{"compound": "Zn₂Ga₂Al₃", "space_group": "No. 12", "system": "(100) slab, 22.8 Å film", "method": "r2SCAN", "mean distance to the nearest neighbour [Å]": 2.718, "distance between the film's outermost nuclei [Å]": 22.25, "shortest distance between two atoms [Å]": 2.681}
{"compound": "ZrCoGe", "space_group": "Pnma", "system": "(010) surface, 3.9 Å film", "method": "r2SCAN", "mean distance to the nearest neighbour [Å]": 2.370, "distance between the film's outermost nuclei [Å]": 2.622, "shortest distance between two atoms [Å]": 2.360}
{"compound": "Li₃As", "space_group": "No. 194", "system": "(0001) slab, 3.9 Å film", "method": "PBEsol", "mean distance to the nearest neighbour [Å]": 2.484, "distance between the film's outermost nuclei [Å]": 2.451, "shortest distance between two atoms [Å]": 2.452}
{"compound": "ScBN₂", "space_group": "No. 156", "system": "(112̄0) slab, 6.1 Å film", "method": "HSE06", "mean distance to the nearest neighbour [Å]": 1.608, "distance between the film's outermost nuclei [Å]": 5.093, "shortest distance between two atoms [Å]": 1.440}
{"compound": "HfVS₂Se₂", "space_group": "No. 12", "system": "2D form, 2 layers", "method": "rVV10", "mean distance to the nearest neighbour [Å]": 2.492, "height between the outermost atoms [Å]": 9.151, "mean spacing of the layers [Å]": 5.966}
{"compound": "TaCu₂", "space_group": "No. 191", "system": "(112̄0) slab, 4.2 Å film", "method": "r2SCAN", "mean distance to the nearest neighbour [Å]": 2.604, "distance between the film's outermost nuclei [Å]": 2.572, "shortest distance between two atoms [Å]": 2.604}
{"compound": "ordered Ta₀.₂₅Nb₀.₇₅Ru", "space_group": "No. 123", "system": "(110) slab, 8.6 Å film", "method": "r2SCAN", "mean distance to the nearest neighbour [Å]": 2.636, "distance between the film's outermost nuclei [Å]": 6.804, "shortest distance between two atoms [Å]": 2.554}
{"compound": "Cd4S3Se", "space_group": "C2/m", "system": "(010) surface, 5.8 Å film", "method": "r2SCAN", "mean distance to the nearest neighbour [Å]": 2.679, "distance between the film's outermost nuclei [Å]": 4.029, "shortest distance between two atoms [Å]": 2.634}